Calculated properties

## a-Al2O3 on a-InGaZnO4, O atom (bonded to 1 Al at 1.79 Å, 1 Ga at 1.90 Å and 1 Zn at 1.97 Å; 4.3 Å from the defect's centre; 1.8 Å into the amorphous InGaZnO4 from the interface) at an O vacancy with added 2 Cl (charge 0; 0.4 Å into the amorphous InGaZnO4 from the interface) in a stack
HSE06 ΔSCF results
remark: atoms' shifts narrowly missed their lab check; one small model of the interface; includes a wider rearrangement of the stack
core-level O 1s binding-energy shift (relative to the mean line inside the amorphous InGaZnO4 without the defect): 0.35 eV

## amorphous Al2O3 on amorphous InGa3Zn2O8, O atom (bonded to 2 Ga at 1.85 to 1.89 Å and 1 Zn at 2.05 Å; 4.7 Å from the defect's centre; 1.0 Å into the amorphous InGa3Zn2O8 from the interface) at N on O's site with added H (charge 0; 1.0 Å into the amorphous InGa3Zn2O8 from the interface) in a stack
HSE06 ΔSCF results
remark: atoms' shifts narrowly missed their lab check; one small model of the interface
core-level O 1s binding-energy shift (relative to the mean line inside the amorphous InGa3Zn2O8 without the defect): -0.20 eV

## Al2O3 on cation-terminated In0.5Ga0.5As(001), O atom (bonded to 3 Al at 1.78 to 1.87 Å; 2.9 Å from the defect's centre; 2.3 Å into the amorphous Al2O3 from the interface) at a Ga dangling bond (backed by two As and one O) with added OH (charge 0; 0.2 Å into the amorphous Al2O3 from the interface) in a stack
PBEsol ΔSCF on HSE06 geometries results
remark: atoms' shifts narrowly missed their lab check; one small model of the interface; the alloy is an ordered stand-in
core-level O 1s binding-energy shift (relative to the mean line inside the amorphous Al2O3 without the defect): -0.08 eV
initial-state part of the O 1s shift (relative to the mean line inside the amorphous Al2O3 without the defect): 0.19 eV
final-state (screening) part of the O 1s shift (relative to the mean line inside the amorphous Al2O3 without the defect): -0.27 eV

## hafnon (HfSiO4), F–vacancy defect pair (F_O–Va_Si), charge -3, atom: O with 2 Hf at 1.92 to 1.97 Å, 1.8 Å from the defect
HSE06 ΔSCF on r2SCAN geometries results
remark: such values missed their lab check
core-level O 1s binding-energy shift (relative to the perfect crystal): -3.22 eV

## hydroxylated monoclinic ZrO2(-111), with 4.5 bridging OH per nm², O atom (bonded to C, and to Zr of the surface; one of 2 alike) of intact adsorbed CO2, coverage 0.75 per nm²
r2SCAN ΔSCF on r2SCAN+rVV10 geometries results
remark: not checked against measurements; a bond of the surface opens
core-level O 1s binding-energy shift (relative to O bonded to C in gaseous CO2): -4.87 eV
initial-state part of the O 1s shift (relative to O bonded to C in gaseous CO2): -2.24 eV
final-state (screening) part of the O 1s shift (relative to O bonded to C in gaseous CO2): -2.63 eV

## 2×1-reconstructed Ge(100) slab with both atoms of every dimer singly Cl-terminated, O atom (in O4Ru; bonded to Ru, and to 2 Ge of the surface) of reacted RuO4 (inserted into a surface bond), surface concentration Γ = 0.78 nm⁻²
PBEsol ΔSCF on r2SCAN+rVV10 geometries results
remark: not checked against measurements; other products may be lower
core-level O 1s binding-energy shift (relative to O bonded to Ru in gaseous RuO4): -2.31 eV

## amorphous indium gallium oxide with an atomic In:Ga ratio of 1:5, O atom (of a hydroxyl; neighbours Ga at 1.84 Å (which has 4 O), Ga at 1.95 Å (4 O); H at 1.002 Å; 1.0 Å from the defect) at an O vacancy holding two H (charge +2; as one H on metal and a hydroxyl; the missing O was bonded to 3 Ga; nearest metals Ga at 1.8 Å, Ga at 2.1 Å, Ga at 2.1 Å, Ga at 3.1 Å and Ga at 3.6 Å)
HSE06 ΔSCF on r2SCAN geometries results
remark: a learned potential made the glass; without the cell's charged background, about 0.2 eV higher per unit of positive charge
core-level O 1s binding-energy shift (relative to its element's mean in the defect-free film): 1.54 eV

## HfO2/SiO2 on a (110)-oriented silicon substrate, O atom (bonded to 1 H at 0.96 Å and 2 Hf at 2.00 to 2.33 Å; bonded to the added H; 2.9 Å into the amorphous HfO2 from the SiO2/HfO2 interface nearest the channel's lower face) at interstitial H (charge +1; 2.4 Å into the amorphous HfO2 from the SiO2/HfO2 interface nearest the channel's lower face) in a stack
r2SCAN ΔSCF on HSE06 geometries results
remark: atoms' shifts narrowly missed their lab check; one small model of the interface; includes this model's interface dipole
core-level O 1s binding-energy shift (relative to the mean line inside the amorphous SiO2 on the channel's upper face without the defect): -0.29 eV

## amorphous In-Zn oxide (In:Zn = 2:1), O atom (of a hydroxyl; neighbours In at 2.17 Å (which has 6 O), In at 2.23 Å (6 O); H at 0.986 Å; 0.99 Å from the defect) at interstitial H (charge -1; as a hydroxyl; nearest metals Zn at 2.5 Å, In at 2.6 Å, In at 2.6 Å, Zn at 2.7 Å and In at 2.9 Å)
HSE06 ΔSCF on r2SCAN geometries results
remark: a learned potential made the glass; it may ionize in a larger cell; metals trap two of the electrons, and in HSE06 such forms are almost never as stable as charge +1; includes a lasting rearrangement of the glass; without the cell's charged background, about 0.2 eV higher per unit of positive charge
core-level O 1s binding-energy shift (relative to its element's mean in the defect-free film): 1.16 eV

## GaN(0001)–HfO2 interface structure, O atom (bonded to 1 N at 1.48 Å and 2 Hf at 2.35 to 2.40 Å; 1.5 Å from the defect's centre; 0.4 Å into the amorphous HfO2 from the interface at the N face (000-1) of GaN) at an N dangling bond (backed by three Ga) (charge +1; 0.9 Å into the GaN from the interface at the N face (000-1) of GaN) in a stack
r2SCAN ΔSCF on HSE06 geometries results
remark: atoms' shifts narrowly missed their lab check; one small model of the interface; the defect has rebonded away from its first site
core-level O 1s binding-energy shift (relative to the mean line inside the amorphous HfO2 without the defect): 1.29 eV

## In-Ga-Zn oxide (amorphous, 4:2:3 metal atomic ratio), O atom (neighbours Ga at 1.94 Å (which has 3 O), Zn at 2.03 Å (4 O), In at 2.19 Å (5 O), In at 2.25 Å (6 O); 3.37 Å from the defect) at an O vacancy holding one H (charge -1; as H on metal; the missing O was bonded to 1 In, 1 Ga and 2 Zn; nearest metals Zn at 1.6 Å, Ga at 1.7 Å, Zn at 2.0 Å, In at 2.6 Å and Zn at 3.2 Å)
r2SCAN ΔSCF results
remark: not checked against measurements; a learned potential made the glass; it may ionize in a larger cell; metals trap two of the electrons, and in HSE06 such forms are almost never as stable as charge +1; without the cell's charged background, about 0.2 eV higher per unit of positive charge
core-level O 1s binding-energy shift (relative to its element's mean in the defect-free film): 0.12 eV

## amorphous gallium zinc oxide with an atomic Ga:Zn ratio of 1:2, O atom (neighbours Ga at 1.83 Å (which has 4 O), Zn at 1.95 Å (4 O), Zn at 1.96 Å (4 O), Zn at 2.38 Å (4 O); 2.55 Å from the defect) at interstitial H (charge -1; as H on metal; nearest metals Zn at 1.7 Å, Zn at 1.8 Å, Zn at 1.9 Å, Zn at 2.6 Å and Zn at 3.3 Å)
r2SCAN ΔSCF results
remark: not checked against measurements; a learned potential made the glass; usually not the lowest form at this charge; without the cell's charged background, about 0.2 eV higher per unit of positive charge
core-level O 1s binding-energy shift (relative to its element's mean in the defect-free film): 0.24 eV

## interface model of orthorhombic Hf0.5Zr0.5O2(100) on a-Al2O3, O atom (bonded to 3 Al at 1.78 to 1.83 Å; 2.6 Å from the defect's centre; 2.3 Å into the amorphous Al2O3 from the interface) at an O vacancy (charge 0; at the interface) in a stack
PBEsol ΔSCF on HSE06 geometries results
remark: atoms' shifts narrowly missed their lab check; one small model of the interface; the alloy is an ordered stand-in
core-level O 1s binding-energy shift (relative to the same atom without the defect): -0.04 eV
initial-state part of the O 1s shift (relative to the same atom without the defect): 0.25 eV
final-state (screening) part of the O 1s shift (relative to the same atom without the defect): -0.29 eV

## In-Ga-Zn oxide (amorphous, 5:1:3 metal atomic ratio), O atom (neighbours Zn at 1.90 Å (which has 4 O), Zn at 2.01 Å (4 O), Zn at 2.03 Å (4 O), In at 2.29 Å (5 O); 3.36 Å from the defect) at an O vacancy (charge +2; the missing O was bonded to 2 In and 2 Zn; nearest metals In at 2.1 Å, Zn at 2.4 Å, In at 2.6 Å, Zn at 2.8 Å and Zn at 2.8 Å)
HSE06 ΔSCF on r2SCAN geometries results
remark: not checked against measurements; a learned potential made the glass; includes a lasting rearrangement of the glass; without the cell's charged background, about 0.2 eV higher per unit of positive charge
core-level O 1s binding-energy shift (relative to its element's mean in the defect-free film): -0.30 eV

## Al0.25Ga0.75N(0001)–Al2O3 interface structure, O atom (bonded to 4 Al at 1.83 to 1.98 Å; 2.4 Å from the defect's centre; 2.7 Å into the amorphous Al2O3 from the interface at the Ga face (0001) of Al0.25Ga0.75N) at an O vacancy with added F (charge +1; 0.8 Å into the amorphous Al2O3 from the interface at the Ga face (0001) of Al0.25Ga0.75N) in a stack
PBEsol ΔSCF on HSE06 geometries results
remark: atoms' shifts narrowly missed their lab check; one small model of the interface; the glass has partly ordered
core-level O 1s binding-energy shift (relative to the same atom without the defect): 0.67 eV
initial-state part of the O 1s shift (relative to the same atom without the defect): 0.69 eV
final-state (screening) part of the O 1s shift (relative to the same atom without the defect): -0.02 eV

## a-HfO2/ML-WSe2, O atom (bonded to 4 Hf at 2.12 to 2.26 Å; 2.4 Å from the defect's centre; 6.5 Å into the amorphous HfO2 from the interface) at an O vacancy (charge 0; 4.2 Å into the amorphous HfO2 from the interface) in a stack
r2SCAN ΔSCF on HSE06+D3(BJ) geometries results
remark: atoms' shifts narrowly missed their lab check; one small model of the interface
core-level O 1s binding-energy shift (relative to the same atom without the defect): 0.24 eV